How well do first-principles methods describe SrOs4As12 (Im-3)?

Band gap: calculated: r2SCAN 0.00 eV | measured: 0 eV (filled skutterudite, a metal, no gap)